{"compound": "ScPdZn", "space_group": "No. 63", "method": "r2SCAN", "intraband plasma frequency [eV]": 4.85, "rms electron group velocity at E_F [×10⁵ m/s]": 5.39, "resistivity–mean free path product (ρλ) [×10⁻¹⁶ Ω m²]": 12.5, "lowest plasma frequency ω_p [eV]": 4.30, "plasma frequency along the direction where it is highest [eV]": 5.71, "resistivity–mean free path product along the best axis [×10⁻¹⁶ Ω m²]": 10.4}
{"compound": "CuNiS2", "space_group": "No. 36", "method": "r2SCAN", "intraband plasma frequency [eV]": 0.45, "rms electron group velocity at E_F [×10⁵ m/s]": 1.21, "resistivity–mean free path product (ρλ) [×10⁻¹⁶ Ω m²]": 317, "lowest plasma frequency ω_p [eV]": 0.27, "plasma frequency along the direction where it is highest [eV]": 0.58, "resistivity–mean free path product along the best axis [×10⁻¹⁶ Ω m²]": 203}
{"compound": "VAsP", "space_group": "No. 12", "method": "r2SCAN", "intraband plasma frequency [eV]": 1.30, "rms electron group velocity at E_F [×10⁵ m/s]": 2.77, "resistivity–mean free path product (ρλ) [×10⁻¹⁶ Ω m²]": 89.6, "lowest plasma frequency ω_p [eV]": 1.06, "plasma frequency along the direction where it is highest [eV]": 1.66, "resistivity–mean free path product along the best axis [×10⁻¹⁶ Ω m²]": 64.4}
{"compound": "MnNiPd3", "space_group": "No. 63", "method": "r2SCAN", "intraband plasma frequency [eV]": 3.35, "rms electron group velocity at E_F [×10⁵ m/s]": 3.33, "resistivity–mean free path product (ρλ) [×10⁻¹⁶ Ω m²]": 16.7, "lowest plasma frequency ω_p [eV]": 2.30, "plasma frequency along the direction where it is highest [eV]": 3.96, "resistivity–mean free path product along the best axis [×10⁻¹⁶ Ω m²]": 11.8}
{"compound": "Ca3Cu2Zn", "space_group": "P4/mmm", "method": "r2SCAN", "intraband plasma frequency [eV]": 5.87, "rms electron group velocity at E_F [×10⁵ m/s]": 6.16, "resistivity–mean free path product (ρλ) [×10⁻¹⁶ Ω m²]": 10.1, "lowest plasma frequency ω_p [eV]": 5.85, "plasma frequency along the direction where it is highest [eV]": 5.93, "resistivity–mean free path product along the best axis [×10⁻¹⁶ Ω m²]": 10.1}
{"compound": "Pt2AuZn", "space_group": "No. 166", "method": "r2SCAN", "intraband plasma frequency [eV]": 7.12, "rms electron group velocity at E_F [×10⁵ m/s]": 8.30, "resistivity–mean free path product (ρλ) [×10⁻¹⁶ Ω m²]": 8.48, "lowest plasma frequency ω_p [eV]": 6.07, "plasma frequency along the direction where it is highest [eV]": 7.59, "resistivity–mean free path product along the best axis [×10⁻¹⁶ Ω m²]": 7.07}
{"compound": "La2Ni3AgAs4", "space_group": "P-4m2", "method": "r2SCAN", "intraband plasma frequency [eV]": 3.13, "rms electron group velocity at E_F [×10⁵ m/s]": 4.17, "resistivity–mean free path product (ρλ) [×10⁻¹⁶ Ω m²]": 22.7, "lowest plasma frequency ω_p [eV]": 2.63, "plasma frequency along the direction where it is highest [eV]": 3.35, "resistivity–mean free path product along the best axis [×10⁻¹⁶ Ω m²]": 19.3}
{"compound": "Sc2ZrSe4", "space_group": "C2/m", "method": "r2SCAN", "intraband plasma frequency [eV]": 1.15, "rms electron group velocity at E_F [×10⁵ m/s]": 2.77, "resistivity–mean free path product (ρλ) [×10⁻¹⁶ Ω m²]": 105, "lowest plasma frequency ω_p [eV]": 1.06, "plasma frequency along the direction where it is highest [eV]": 1.29, "resistivity–mean free path product along the best axis [×10⁻¹⁶ Ω m²]": 84.9}